DFT results

With PBE, we obtain for Cs$_2$SnCl$_3$I$_3$ (R3m, no. 160) a hole mass (harmonic mean over directions) of 0.877 m_e. Calculations on Li$_3$Al$_2$NiO$_6$ (C2/m, no. 12) with PBEsol (remark: doubtful) yield a hole mass (harmonic mean over directions) of 3.378 m_e.